{"compound": "reaction Ru(CH3C(O)CHC(CH2)O)(acac)(CO)2* → Ru(acac)(CO)2* + CH3C(O)CHC(CH2)O* on Ru(10-15)", "system": "acac: acetylacetonate", "method": "optB88-vdW//rev-vdW-DF2", "remark": "this method puts whole depositions too far uphill", "ΔE of reaction with adsorbates at infinite separation [eV]": -1.05}
{"compound": "aqueous [CuF2(H2O)4]", "system": "octahedral, doublet", "method": "B3LYP-D4/C-PCM with no outer waters", "Cu–F bond length [Å]": 1.877, "shortest Cu–O_w bond distance [Å]": 2.236, "maximum Cu–O distance to coordinated water [Å]": 2.261}
{"compound": "hafnium monovacancy on the mixed hafnium–silicon termination of CuAl2-type Hf2Si(101)", "system": "ideal cut, lowest-energy termination", "method": "r²SCAN", "remark": "this method missed its lab check on pure metals' adatoms; may include the magnetism of the slab's underside; uses lower magnetic states in which it wasn't relaxed; this ideal face wouldn't be stable in equilibrium; the path runs obliquely to this direction", "energy barrier to migration parallel to [-1-11] [eV]": 2.58, "Q_∥ (E_f + E_m) for diffusion parallel to [-1-11], stoichiometric crystal at 300 °C [eV]": 3.11, "migration energy E_m for motion across [-1-11] [eV]": 2.58, "Arrhenius activation energy for diffusion (formation + migration) at right angles to [-1-11], stoichiometric material at 300 °C [eV]": 3.11}
{"compound": "non-crystalline In–Ga–Zn oxide with [In]:[Ga]:[Zn] = 3:1:2", "system": "O atom (bonded to 2 In and 2 Zn; 3.40 Å from the defect) at interstitial H (charge -1; as H on metal; nearest metals In at 1.8 Å, In at 2.0 Å, In at 2.8 Å, In at 3.0 Å and In at 3.4 Å)", "method": "r²SCAN", "remark": "such values missed their lab check; a learned potential made the glass; usually not the lowest form at this charge; includes a lasting rearrangement of the glass", "¹⁷O quadrupolar coupling constant C_Q [MHz]": 2.89, "η_Q": 0.79}
{"compound": "TiN(100) (clean surface)", "system": "reaction [C6H4N3]* + MoCl5 → Cl* + [C6H4N3]MoCl4* at a full inhibitor layer of benzotriazole (bound by benzotriazole → C6H4N3* + ½ H2; 5.0 per nm²), 1.78 nm² cell", "method": "rev-vdW-DF2//r2SCAN+rVV10", "remark": "not checked against measurements; a structure isn't fully relaxed; from a constrained structure, not a true saddle", "transition-state energy relative to the separated reactants [eV]": 5.62}
{"compound": "complex formed between HN(CH3)2 and Si(OCH3)(OSiH3)3 in the gas phase before they react to yield Si(OH)(OSiH3)3 and N(CH3)3", "system": "singlet; second reactant: a molecular model of a methoxy group; surface modeled: silica", "method": "ωB97M-V//ωB97X-D3(BJ)", "remark": "not checked against measurements", "enthalpy at 298 K with respect to the infinitely separated reactants [kJ/mol]": -29.3}
{"compound": "bare W(110) slab", "system": "reaction Ta(NMe2)5 → Ta(NMe2)4* + NMe2* (Ta(NMe2)5 = pentakis(dimethylamido)tantalum) at a full inhibitor layer of aniline (bound by aniline → C6H6N* + ½ H2; 2.0 per nm²), 1.48 nm² cell, gas at 10 Pa", "method": "transition-state theory on r2SCAN+rVV10", "remark": "not checked against measurements; a product has no bond to the surface, and might desorb; the product can fall back, so it assumes a further step that takes 1 s; with estimated vibrations", "log10 of the net rate per site in s⁻¹ at 150 °C, ignoring competing reactions": -12.0, "log10 of the net rate per site in s⁻¹ at 250 °C, ignoring competing reactions": -11.5, "log10 of the net rate per site in s⁻¹ at 350 °C, ignoring competing reactions": -12.4}
{"compound": "normal near-interfacial Si-Si bond (Cl added) in SiO2-on-Si(001) model 2", "system": "1.9 Å into the Si from interface 1", "method": "HISS", "remark": "one site in one model; a metastable level in HSE06; the defect moves or rebonds away from this site; includes a wider rearrangement of the stack; a lower state of another sort isn't counted; the same calculation in HSE06 missed its lab check", "Fermi energy relative to the Si VBM at which charge states +1 and 0 are equally stable [eV]": 0.94}